fluorite-type PtIn2
functional: HISS
density of states within about 0.4 eV of the Fermi energy: 0.354 states/eV per atom

Sr2RuGa3 (space group P63/mmc, no. 194), (10-10) surface, 14.9 Å film
functional: r²SCAN+rVV10
work function: 2.33 eV